## hydroxylated (-111) surface of monoclinic ZrO<sub>2</sub> with 4.5 bridging OH groups per nm², Al atom (bonded to 3 Cl, and to 2 O of the surface) of intact adsorbed AlCl3, coverage 0.75 per nm²
r2SCAN ΔSCF on r2SCAN+rVV10 geometries results
remark: its lab check passed, but had no case like this; its calibration, in a metal, may not carry over; a bond of the surface opens
core-level Al 2p3/2 binding energy (from the vacuum level of the adsorbate-free surface, calibrated to one measured line): 79.29 eV

## (0001)-oriented AlN with three-quarters of a monolayer of fluorine atoms, referenced to the topmost aluminum layer, surface Al atom (bonded to 3 N and F; 1.8 Å below the adsorbate-free surface's top heavy atom; Al-N 1.87 to 1.93 Å, Al-F 1.91 Å) beside intact adsorbed Hf(NMe2)4, coverage 1.00 per nm²
PBEsol ΔSCF on r2SCAN+rVV10 geometries results
remark: its lab check passed, but had no case like this; the slab has an unscreened polarization field; partly dissociated, with a bond stretched by over 18%; the slab's own field lowers the top's lines by roughly 0.55 eV against the substrate's; its calibration, in a metal, may not carry over; a bond of the surface opens
core-level Al 2p3/2 binding energy (from the vacuum level of the adsorbate-free surface, calibrated to one measured line): 80.56 eV

## a-Al<sub>2</sub>O<sub>3</sub> with F coverage of 7.2 nm⁻², surface Al atom (bonded to F and 4 O, and to N of the adsorbate; 1.7 Å below the adsorbate-free surface's top heavy atom) beside intact adsorbed SiMe2(NMe2)2, coverage 0.90 per nm²
r2SCAN ΔSCF on r2SCAN+rVV10 geometries results
remark: its lab check passed, but had no case like this; one small patch, and a learned potential made the glass; the surface is metastable, as it has a lower form; its calibration, in a metal, may not carry over
core-level Al 2p3/2 binding energy (from the vacuum level of the adsorbate-free surface, calibrated to one measured line): 81.77 eV

## Al(111) (clean surface), surface Al atom (bonded to 3 Al, and to 5 C and Pt of the adsorbate; 2.3 Å above the adsorbate-free surface's top heavy atom) beside reacted Pt(MeCp)Me3 (split into C3H9Pt (on Al) and C6H7 (on Al)), coverage 0.91 per nm²
r2SCAN ΔSCF on r2SCAN+rVV10 geometries results
remark: its lab check passed, but had no case like this; other products may be lower
core-level Al 2p3/2 binding energy (from the Fermi level, calibrated to one measured line): 73.56 eV
core-level Al 2p3/2 binding-energy shift (relative to the substrate's own line): 0.91 eV
initial-state part of the Al 2p3/2 shift (relative to the substrate's own line): 0.76 eV
final-state (screening) part of the Al 2p3/2 shift (relative to the substrate's own line): 0.15 eV

## W(110) (clean surface), Al atom (bonded to 2 C and Cl, and to 3 W of the surface) of intact adsorbed AlMe2Cl, coverage 0.88 per nm²
r2SCAN ΔSCF on r2SCAN+rVV10 geometries results
remark: its lab check passed, but had no case like this; its calibration, in a metal, may not carry over; at best metastable, as a reacted form is lower
core-level Al 2p3/2 binding energy (from the Fermi level, calibrated to one measured line): 72.71 eV

## β-Si3N4(0001) with 6.0 F and 6.0 NH per nm², Al atom (bonded to 3 C, and to F of the surface) of intact adsorbed AlEt3, coverage 0.67 per nm²
PBEsol ΔSCF on r2SCAN+rVV10 geometries results
remark: its lab check passed, but had no case like this; its calibration, in a metal, may not carry over; at best metastable, as a reacted form is lower
core-level Al 2p3/2 binding energy (from the vacuum level of the adsorbate-free surface, calibrated to one measured line): 77.59 eV

## bare m-HfO<sub>2</sub>(-111) surface, Al atom (bonded to 3 C, and to O of the surface) of intact adsorbed AlMe3, coverage 0.76 per nm²
r2SCAN ΔSCF on r2SCAN+rVV10 geometries results
remark: its lab check passed, but had no case like this; its calibration, in a metal, may not carry over
core-level Al 2p3/2 binding energy (from the vacuum level of the adsorbate-free surface, calibrated to one measured line): 77.51 eV

## α-quartz SiO<sub>2</sub>(10-10) with 7.6 vicinal silanols per nm², Al atom (bonded to 3 Cl, and to O of the surface) of intact adsorbed AlCl3, coverage 0.76 per nm²
PBEsol ΔSCF on r2SCAN+rVV10 geometries results
remark: its lab check passed, but had no case like this; its calibration, in a metal, may not carry over
core-level Al 2p3/2 binding energy (from the vacuum level of the adsorbate-free surface, calibrated to one measured line): 80.74 eV

## Si(100)-(2×1), with one Br on each dimer atom, Al atom (in CH3AlCl; bonded to C and Cl, and to Br of the surface) of reacted AlMe2Cl (split into CH3AlBrCl (with Br from the slab, with no bond to the surface) and CH3 (on Si)), coverage 0.85 per nm²
r2SCAN ΔSCF on r2SCAN+rVV10 geometries results
remark: its lab check passed, but had no case like this; its calibration, in a metal, may not carry over; other products may be lower
core-level Al 2p3/2 binding energy (from the vacuum level of the adsorbate-free surface, calibrated to one measured line): 79.56 eV

## germanium (100) surface (2×1) whose dimers each carry one hydrogen atom and one SH group, with all the groups on the same side of the row, Al atom (in C2H6Al; bonded to 2 C, and to 2 S of the surface) of the adsorbed product of the step S-H* + AlMe3 → S-AlMe2* + CH4, coverage 0.78 per nm²
PBEsol ΔSCF on r2SCAN+rVV10 geometries results
remark: its lab check passed, but had no case like this; its calibration, in a metal, may not carry over; the product may have lower forms
core-level Al 2p3/2 binding energy (from the vacuum level of the adsorbate-free surface, calibrated to one measured line): 77.69 eV

## dimer-reconstructed Si<sub>0.5</sub>Ge<sub>0.5</sub>(100) bearing OH on Si and H on Ge in all dimers, in an alternating left-right pattern along the row, Al atom (in C2H6Al; bonded to 2 C, and to O of the surface) of reacted AlMe3 (split into C2H7AlO (with OH from the slab, with no bond to the surface) and CH3 (on Si)), coverage 0.82 per nm²
PBEsol ΔSCF on r2SCAN+rVV10 geometries results
remark: its lab check passed, but had no case like this; one random arrangement of the alloy; its calibration, in a metal, may not carry over; other products may be lower
core-level Al 2p3/2 binding energy (from the vacuum level of the adsorbate-free surface, calibrated to one measured line): 77.71 eV